First-principles data

[DFT (LDA)] trigonal Ni1 Sn2 Zn1 (P-3m1, no. 164), (10-10) surface plane, slab thickness = 3.7 Å: work function Φ = 4.47 eV
[DFT-PBE] orthorhombic Cu1 Ni2 Sn1 (Cmcm, no. 63), (001) surface plane, slab thickness = 4.3 Å: work function Φ = 4.52 eV